DFT results

1. wurtzite AlN [P63mc], Ga-for-Al substitution paired with a C-for-N substitution, charge 0, spin 1/2, about C1 symmetry, nucleus: Al with 3 N at 1.87 to 1.89 Å and 1 C at 2.04 Å, 2.04 Å from the atom with the most spin: DD-PBE0 on HSE06 geometries (remark: the isotropic part lacks core polarization) isotropic component of the aluminum-27 hyperfine interaction 55.4 MHz, b(²⁷Al) = (A_∥ − A_iso)/2 18.9 MHz